Simulation summary

When a Ga atom (bonded to 4 O; 2.70 Å from the defect) at interstitial H (charge -1; as a hydroxyl; nearest metals Ga at 2.3 Å, Zn at 2.5 Å, Ga at 2.7 Å, Ga at 2.8 Å and Zn at 3.0 Å) in low-density a-InGaZnO4 (ρ = 4.75 g/cm³) is calculated with r2SCAN meta-GGA (remark: such values missed their lab check; a learned potential made the glass; it may ionize in a larger cell; metals trap two of the electrons, and in HSE06 such forms are almost never as stable as charge +1; includes a lasting rearrangement of the glass), the C_Q (e²qQ/h) of ⁷¹Ga is 18.5 MHz and the η (EFG) is 0.82.